Computed values

hexagonal NaNbO2 (space group #194), H_i
functional: r2SCAN, against HSE06's band edges
defect's deepest level, from the nearer band edge: 0.97 eV
defect's donor level, below the conduction-band bottom: 0.97 eV
interstitial hydrogen's acceptor level above the valence-band top: 1.62 eV

hexagonal K2Pd3Ga (space group #194)
functional: r2SCAN meta-GGA
volume: 20.3 Å³/atom

Y2O2(CO3) (space group Cmcm)
functional: r2SCAN meta-GGA
volume: 12.1 Å³/atom

4H-SiC crystal grown in hydrogen (10^−1 bar, 1725 °C, anion share 0.9) with Al incorporated at 10^19.5 cm⁻³
functional: VASP (PBEsol with hybrid band edges)
remark: hydrogen from H2 or its compound with the anion, whichever gives it the lower chemical potential
log10 of the holes per cm³: 17.05
acceptor level: 0.354 eV
log10 of the solubility per cm³: 19.67
supersaturation: -0.110 eV